{"compound": "NbWS4", "space_group": "Cm", "system": "sheet, 1 layer", "method": "optB88-vdW", "cleavage energy [J/m2]": 0.48}